Computed values

Rb2NbBr6Cl (Fd-3m, no. 227), no spin
functional: r2SCAN meta-GGA
density: 3.54 g/cm³
cohesive energy: 3.17 eV/atom

Tl2CuMnCl6 (Pbam, no. 55)
functional: r²SCAN+rVV10
density: 5.27 g/cm³
energy above competing phases: -6 meV/atom
cohesive energy: 3.28 eV/atom
states at Fermi level: 0.08 per eV per atom

CaCo2O6 (P-31m, no. 162)
functional: r2SCAN meta-GGA
net magnetic moment: 0.4 μB/atom

Rb2Te5 (Cmcm, no. 63)
functional: r²SCAN+rVV10
density: 4.96 g/cm³
energy above competing phases: -20 meV/atom
cohesive energy: 2.67 eV/atom

Mg(ClO4)2 (I-4m2, no. 119)
functional: r²SCAN+rVV10
formation energy: -0.5 eV/atom
experimental value: Mg(ClO4)2 (P21/c): formation enthalpy -588.5 kJ/mol, or -0.5545 eV/atom (298 K)

LaSbCN2 (P21/m)
functional: DFT (PBEsol)
net magnetic moment: 0.0 μB/atom

Mn2TlSbSe (I4mm, no. 107)
functional: r2SCAN meta-GGA
density: 6.42 g/cm³
cohesive energy: 3.18 eV/atom

cubic Laves phase HfV2
functional: DFT (PBE)
formation energy: 0.0 eV/atom

CsNb2O4 (Pmm2, no. 25)
functional: r2SCAN meta-GGA
largest atomic moment: 0.09 μB
magnetisation: 0.03 T
size of the spin polarisation at Fermi level: 37 %
lead of parallel spins over the best other order: 13 meV per magnetic atom

wurtzite MnO
functional: r²SCAN, averaged at 300 K
mean hole mass: 3.44 mₑ

LaCrN2 (Fdd2, no. 43)
functional: r2SCAN meta-GGA
computed band gap: 0.0 eV

Ra2GaO3Cl (P4/nmm)
functional: r2SCAN meta-GGA
volume: 19 Å³/atom